Calculations on atomic H adsorbed on bare β-Si3N4(0001) (coverage 0.67 per nm²) with r2SCAN+rVV10 (remark: the surface is metastable, as it has a lower form) yield a net Bader charge on the adsorbate of 0.40 e, a vacuum level shift on adsorption of -0.14 eV and a magnitude of the adsorbate's Hirshfeld spin moment of 0.00 μB.

With harmonic transition-state theory on rev-vdW-DF2, we obtain for the reaction AlCl* + H* → Al* + HCl* on Al-terminated θ-CuAl2(001) (remark: this method missed its lab check on barriers; only an estimate, as no saddle converged) a log10 of the forward rate constant in s⁻¹ (200 °C, per site at unit coverages) of 0.7, a log10 of the forward rate constant in s⁻¹ (300 °C, per site at unit coverages) of 3.1, a log10 of the forward rate constant in s⁻¹ (400 °C, per site at unit coverages) of 4.8 and a log10 of the backward rate constant in s⁻¹ (300 °C, per site at unit coverages) of 13.1.

With r2SCAN+rVV10//rev-vdW-DF2, we obtain for an adlayer of atomic F on Si-terminated Mo3Si(110) (1.35 nm² cell) (remark: not checked against measurements; the surface itself rearranges) a mean formation energy per adsorbate (8.9 per nm², against F2(g)) of -3.91 eV, a mean formation energy per adsorbate (11.8 per nm², against F2(g)) of -3.89 eV and a mean formation energy per adsorbate (14.8 per nm², against F2(g)) of -3.85 eV.

Calculations on the reaction Si-H* + ZrCl4 → Si-Cl* + ZrHCl3 (ligand's swap with surface hydrogen) on 2×1-reconstructed Si(100) surface with each dimer atom capped by a single hydrogen atom (1.18 nm² supercell) with RPBE//r2SCAN+rVV10 (remark: not checked against measurements) yield an activation barrier (from the adsorbed state) of 1.16 eV, a transition-state energy (relative to the separated reactants) of 1.56 eV, a reverse barrier (from the adsorbed products) of 0.12 eV and an overall barrier (largest rise from any state to a later one, desorption included) of 1.56 eV.

Calculations on an In atom (bonded to 5 O; 3.80 Å from the defect) at interstitial H (charge -1; as H on metal; nearest metals Ga at 1.6 Å, Zn at 2.0 Å, Ga at 2.6 Å, Ga at 2.9 Å and Ga at 3.0 Å) in amorphous indium gallium zinc oxide with an atomic ratio of In:Ga:Zn = 1:3:2 with DFT (r2SCAN) (remark: such values missed their lab check, which had only other elements; a learned potential made the glass; usually not the lowest form at this charge) yield a quadrupole coupling C_Q of ¹¹⁵In of 389 MHz and a field-gradient asymmetry η of 0.58.

Calculations on one H2O molecule on free-standing monolayer h-BN with a ten-atom hole (two fused rings) whose 8 rim atoms each carry one H (the relaxed defect's two sides differ, and one is called the upper) with RPBE-D3(0) on r2SCAN+rVV10 geometries (remark: r2SCAN+rVV10 missed its lab check on the few such cases measured; the molecule can also react with the sheet; partly strain, at r2SCAN+rVV10's lattice constant; only a gas that has settled in a well meets a barrier) yield an energy relative to the free gas (at the transition state for passing through) of -0.306 eV.

Calculations on RuI3 (space group Pmmn) with r2SCAN+rVV10//rev-vdW-DF2 (remark: not checked against measurements) yield a harmonic free energy of formation at 200 °C (from solid Ru and I2 gas at 1 bar) of -0.136 eV/atom, a harmonic free energy of formation at 300 °C (from solid Ru and I2 gas at 1 bar) of -0.077 eV/atom and a harmonic free energy of formation at 400 °C (from solid Ru and I2 gas at 1 bar) of -0.018 eV/atom.

Calculations on the gas-phase dissociative electron attachment e⁻ + AlMe2(SMe) → AlMe2 + SMe⁻ with ωB97M-V//ωB97X-D3(BJ) (remark: not checked against measurements) yield a thermochemical threshold energy at 0 K of 2.21 eV.

Calculations on the aqueous cleavage of the P-O bond of PO(OH)2-OSi(OH)3 (a cluster model of phosphosilicate glass) by F⁻ (3 further explicit waters, etchant at 1 mol/L, an alternative to the lowest path found, dissociative path) with PBE0-D3(BJ)/SMD//B3LYP-D4 (remark: this method missed its lab check; rough, as a constrained structure stands in for a saddle) yield a Gibbs energy barrier at 25 °C (largest rise from the reactants or any minimum reached first) of 150.8 kJ/mol.

With r2SCAN ΔSCF on r2SCAN+rVV10 geometries, we obtain for a surface Ga atom (bonded to 3 O, and to N of the adsorbate; 1.9 Å below the adsorbate-free surface's top heavy atom) beside reacted Ti(NMe2)4 (split into C6H18N3Ti (on O and Zn) and C2H6N (on Ga)) on pristine am-InGaZnO4 surface (coverage 0.86 × 10¹⁴ cm⁻²) (remark: its lab check passed, but had no case like this; one small patch, and a learned potential made the glass; other products may be lower) a core-level Ga 2p3/2 binding-energy shift (relative to the substrate's own line) of -0.26 eV, an initial-state part of the Ga 2p3/2 shift (relative to the substrate's own line) of -0.31 eV and a final-state (screening) part of the Ga 2p3/2 shift (relative to the substrate's own line) of 0.05 eV.

Calculations on the gas-phase dissociative electron attachment e⁻ + PCl2(NHMe) → PCl(NHMe)⁻ + Cl with ωB97M-V//ωB97X-D3(BJ) (remark: not checked against measurements) yield a thermochemical threshold energy at 0 K of 2.33 eV.

With scalar-relativistic CCSD(T), we obtain for an isolated pair of neutral Rh atoms (lowest electronic state found, relative to the separate atoms) (remark: not checked against measurements; less sure, as one determinant describes the pair poorly) an interaction energy (0.7 Å apart) of 961.8 eV.

Calculations on the reaction MoO2Cl2 → MoOCl2* + O* at a full inhibitor layer of acetic acid (bound by AcOH → C2H3O* + O* + ½ H2; 3.9 per nm²) on clean Mo(110) (1.54 nm² supercell) with r2SCAN+rVV10 (remark: its electronic state is in doubt) yield a Bader charge of the reacting O atom at the transition state of -1.11 e.

Calculations on the A step (close-packed, with a square microfacet) on the (111) surface of CoSi2 (fluorite structure, unreconstructed, terrace ending in a whole Si-Co-Si layer, one layer high, from the vicinal (223) surface with terraces 15.2 Å wide, second lowest-energy edge termination in PBEsol at midway chemical potentials, whose least coordinated atom is Si with 5 neighbours, stoichiometric) with r2SCAN+rVV10 on rescaled PBEsol geometries (remark: such dipoles came out smaller than the few measured ones) yield a step dipole moment per period (positive if it lowers the work function) of 0.360 D.

With DFT (r2SCAN), we obtain for B_Si in niobium disilicide (space group P6_222) a relaxation volume (243-site supercell) of -5.8 Å³, a distance from the defect atom to the nearest Si atom of 2.43 Å and a Bader charge of the B defect atom of -0.76 e.

Calculations on thermal atomic layer deposition of Rh on Rh(111) from RhH(PF3)4 and O2, with RhH(PF3)4 dosed first (doses: 10 Pa for 2 s then 100 Pa for 10 s, with 5 s purges) with a mean-field microkinetic model on r2SCAN+rVV10//rev-vdW-DF2 (worse than guessing on published processes) (remark: this model missed its lab check; the slab's lower magnetic state isn't used; no growth of Rh, with solid Rh2P favoured; that may be false, as this functional puts deposition too far uphill; the precursor alone deposits more if its residues can form a compound; a gap in growth may be false, as a full layer can jam in the model) yield a net Rh growth per cycle (200 °C) of 0.00 atoms/nm².

With LAK on r2SCAN geometries, we obtain for an O atom (bonded to 1 In, 1 Ga and 1 Zn; 3.04 Å from the defect) at an O vacancy (charge +2; the missing O was bonded to 1 In, 1 Ga and 1 Zn; nearest metals In at 2.2 Å, Zn at 2.3 Å, Ga at 2.8 Å, Zn at 3.1 Å and Zn at 3.4 Å) in amorphous In-Ga-Zn oxide (In:Ga:Zn = 1:1:4) (remark: such values missed their lab check; a learned potential made the glass) a quadrupole coupling C_Q of ¹⁷O of 4.24 MHz.

Calculations on the gas-phase reaction BF3 → BF2 + F with a collision-limit estimate on ωB97M-V//PBE0-D3(BJ) with Lindemann falloff (remark: not checked against measurements) yield a log10 of an upper bound on the rate constant in s⁻¹ (300 °C, in 100 Pa of N2) of -51.0.

Calculations on the aqueous half-reaction [Te(OH)6] + 2 e⁻ ⇌ [TeO2(OH)2]²⁻ + 2 H2O with ωB97M-V/SMD//B3LYP-D4 with 12 explicit outer waters plus a DLPNO-CCSD(T) correction found without them (remark: the method's mean absolute error on like measurements is 0.09 V) yield a standard reduction potential vs SHE of 0.38 V.

Calculations on an In atom (neighbours O at 2.09, 2.15, 2.33 and 2.44 Å; nearest metal Ga at 2.85 Å; 3.11 Å from the defect) with the most spin in its sphere at an O vacancy holding one H (charge 0; as H on metal; the missing O was bonded to 3 Ga; nearest metals Ga at 1.7 Å, Ga at 1.9 Å, Ga at 2.2 Å, In at 3.1 Å and Ga at 3.4 Å) in amorphous indium gallium oxide with an atomic In:Ga ratio of 1:5 with HSE06 on r2SCAN geometries (remark: a learned potential made the glass; this form is never the stable one in HSE06) yield a net s spin on the atom (in its PAW sphere) of 0.233 electrons, a net p spin on the atom (in its PAW sphere) of 0.070 electrons and a net d spin on the atom (in its PAW sphere) of 0.004 electrons.

Calculations on V_Y in Al3Y (space group P6_3/mmc) with r2SCAN + defect scattering theory (remark: not checked against measurements) yield a residual resistivity in the dilute limit (averaged over directions) of 31.5 μΩ cm per at.%, a residual resistivity in the dilute limit (along a) of 40.0 μΩ cm per at.% and a residual resistivity in the dilute limit (along c) of 14.4 μΩ cm per at.%.

Calculations on Pt_Ti in pentatitanium trisilicide (space group P6_3/mcm) (most stable of the symmetry-inequivalent sites) with optB86b-vdW on r2SCAN geometries (remark: not checked against measurements; a lower electronic state may exist) yield a solution energy (against bulk Pt and bulk Ti) of 0.41 eV.

Calculations on the dissociation of ZrOBr2 into ZrBr2 and O in the gas phase with PBE0-D3(BJ)//ωB97X-D3(BJ) (remark: not checked against measurements) yield a bond dissociation energy at 0 K of 7.39 eV.

Calculations on an O atom (bonded to 3 In and 1 Zn; 3.80 Å from the defect) at interstitial H (charge +1; as a hydroxyl; nearest metals Zn at 2.4 Å, Zn at 2.6 Å, In at 2.6 Å, In at 2.8 Å and In at 3.0 Å) in amorphous indium zinc oxide with an atomic In:Zn ratio of 1:1 with HSE06 on r2SCAN geometries (remark: such values missed their lab check; a learned potential made the glass) yield a quadrupole coupling C_Q of ¹⁷O of -1.59 MHz.